DFT results

We ran PBEsol on Co2Pd5Ni5 (C2/m) and found that its mean density of states in a window of roughly ±0.4 eV centred on E_F is 1.280 states/eV per atom, its spin polarisation near the Fermi level is -59.22 % and its maximum spin magnetic moment on a single atom is 1.932 Bohr magnetons.

When antimony incorporated on the silicon sublattice (site 2 of 2) in GeNi2Pt4Si2 (No. 6) (1-in-8 replacement) is calculated with r²SCAN+rVV10, the mean density of states in a window of roughly ±0.4 eV centred on E_F is 0.237 states/eV per atom.

We ran HISS on Ca2Pt3RuSi4 (No. 115) and found that its mean density of states in a window of roughly ±0.4 eV centred on E_F is 0.275 states/eV per atom.

When Ge3Ir4La2Zn (No. 115) is calculated with HSE06, the mean density of states in a window of roughly ±0.4 eV centred on E_F is 0.443 states/eV per atom.

We ran PBEsol on a neutral plutonium monovacancy in C15 Pt2Pu (periodic cell with 24 atoms) and found that its mean density of states in a window of roughly ±0.4 eV centred on E_F is 2.268 states/eV per atom, its spin polarisation near the Fermi level is 75.21 %, its total spin moment per cell is 35.62 Bohr magnetons and its maximum spin magnetic moment on a single atom is 4.922 Bohr magnetons.

We ran PBEsol on CaIn2Ir2 (No. 69) and found that its mean density of states in a window of roughly ±0.4 eV centred on E_F is 0.489 states/eV per atom.

When P substituting for S (site 6 of 6) in NbSnS3Se (P3m1) (1 in 18) is calculated with rVV10, the mean density of states in a window of roughly ±0.4 eV centred on E_F is 0.381 states/eV per atom.

We ran PBEsol on Hf2PtSi3 (No. 69) and found that its mean density of states in a window of roughly ±0.4 eV centred on E_F is 0.324 states/eV per atom.